Computed values

- Nb3Te4 (P63/m), Cl substituting for Te (6-fold site), 1 in 16: DFT-r2SCAN (remark: doubtful) ΔE_sub -0.4 eV
- Sn₅Cu₆Au (No. 6), In on the Sn site (site 4 of 5), on 1 of 10 sublattice sites: DFT-r2SCAN ΔE_sub 0.0 eV
- Zn₂Ca₂Sr (No. 127), Ga on the Zn site, on 1 of 12 sublattice sites: DFT-r2SCAN ΔE_sub -0.4 eV
- Zn₅S₃Te₂ (No. 160), Bi on the S site (site 3 of 3), on 1 of 12 sublattice sites: r2SCAN+D3(BJ) ΔE_sub 3.3 eV
- Co₈N (No. 225), P on the N site, on 1 of 4 sublattice sites: MACE-MPA-0 (machine-learned potential) ΔE_sub 0.2 eV
- PbSe2 (Pa-3), Te substituting for Se, 1 in 16: DFT-PBEsol ΔE_sub 0.2 eV
- GaCo₃C (No. 221), Al on the Ga site, on 1 of 7 sublattice sites: DFT-PBEsol ΔE_sub -0.6 eV
- Hf3Ge (P1), Si substituting for Ge, 1 in 8: DFT-HSE06 (remark: doubtful: it includes the strain energy of another functional's geometry) ΔE_sub -0.1 eV
- InCo₈Zr₃ (No. 156), Pd on the Co site (site 2 of 4), on 1 of 24 sublattice sites: MACE-MPA-0 (machine-learned potential) ΔE_sub -0.2 eV
- Cu₂MgSiSTe₃ (No. 8), I on the Te site (site 1 of 2), on 1 of 12 sublattice sites: DFT (LDA) (remark: doubtful: it includes the strain energy of another functional's geometry) ΔE_sub 0.5 eV
- Sc₄NS (No. 12), P on the S site, on 1 of 6 sublattice sites: DFT-HSE06 ΔE_sub 0.8 eV
- ScLa₃O₆ (No. 36), H on the O site (site 1 of 4), on 1 of 24 sublattice sites: DFT-PBEsol (remark: doubtful: the cells may differ in a second way, such as a distortion that only some of them made, so their differences needn't come from the stated change) ΔE_sub 5.7 eV
- Cu2GeSSe2 (Cm), Sb substituting for Ge, 1 in 5: DFT-HSE06 ΔE_sub 0.5 eV
- delafossite silver gallate (No. 166), Ru on the Ga site, on 1 of 7 sublattice sites: DFT-r2SCAN ΔE_sub 3.0 eV
- MgSnPAs (I212121), Ga substituting for Sn, 1 in 8: DFT-r2SCAN ΔE_sub 0.4 eV
- ordered chalcopyrite zinc tin diphosphide, Y on the Sn site, on 1 of 8 sublattice sites: PET-OMat-S (machine-learned potential) ΔE_sub -1.0 eV
- Ca2Sb2O7 (Fd-3m), P substituting for Sb, 1 in 8: PET-OMat-S (machine-learned potential) ΔE_sub -0.1 eV
- V5S4 (I4/m), Ni substituting for V (7-fold site), 1 in 15: PET-OMat-S (machine-learned potential) ΔE_sub 1.1 eV
- Zr2PdAu (P4/mmm), Hg substituting for Au, 1 in 8: DFT-r2SCAN ΔE_sub 0.7 eV
- FeK₂C₄O₄ (No. 70), Re on the Fe site, on 1 of 4 sublattice sites: DFT-PBEsol ΔE_sub 2.0 eV
- Fe₃MoHf₂ (No. 166), Re on the Mo site, on 1 of 4 sublattice sites: DFT-HSE06 (remark: not the ground state; doubtful: it includes the strain energy of another functional's geometry) ΔE_sub -0.8 eV
- Ca₂LiNTe (No. 123), Co on the Li site, on 1 of 6 sublattice sites: PET-OMat-S (machine-learned potential) ΔE_sub 1.3 eV
- Ga₅In₃Te₄Se₄ (No. 6), I on the Se site (site 4 of 4), on 1 of 8 sublattice sites: optB88-vdW (remark: doubtful: it includes the strain energy of another functional's geometry) ΔE_sub 0.4 eV
- AuPt₃ (No. 12), Cd on the Au site, on 1 of 9 sublattice sites: DFT-r2SCAN ΔE_sub -1.1 eV
- Cd₂Ba₂As₃ (No. 12), Cu on the Cd site (site 2 of 2), on 1 of 12 sublattice sites: AM05 (remark: doubtful: it includes the strain energy of another functional's geometry) ΔE_sub 0.7 eV
- Sn₃Ge₃Se₄Te₂ (No. 8), Bi on the Te site (next to 4 Ge and 2 Sn), on 1 of 6 sublattice sites: DFT-HSE06 (remark: doubtful: it includes the strain energy of another functional's geometry) ΔE_sub 1.2 eV
- Pd₃S (No. 63), Bi on the Pd site (9-fold site), on 1 of 24 sublattice sites: PET-OMat-S (machine-learned potential) ΔE_sub 0.4 eV
- germanium disulphide (No. 137), Co on the Ge site, on 1 of 8 sublattice sites: vdW-DF-cx (remark: doubtful: it includes the strain energy of another functional's geometry) ΔE_sub 1.1 eV
- WTaS₂Se₂, As on the Se site (next to 1 Ta and 2 W) in a sheet, on 1 of 12 sublattice sites: DFT-HSE06 (remark: doubtful: it includes the strain energy of another functional's geometry) ΔE_sub 1.7 eV
- Al₃IrLa (No. 107), Zr on the La site, on 1 of 5 sublattice sites: DFT-HSE06 (remark: doubtful: it includes the strain energy of another functional's geometry) ΔE_sub 0.9 eV
- Cd2GeAs4 (Pnma), Sb substituting for Ge, 1 in 4: PBEsol+D3 (remark: doubtful: it includes the strain energy of another functional's geometry) ΔE_sub 0.8 eV
- SnSb₂Te₄ (No. 166), Pt on the Sn site, on 1 of 4 sublattice sites: DFT-r2SCAN (remark: doubtful: it includes the strain energy of another functional's geometry) ΔE_sub 1.2 eV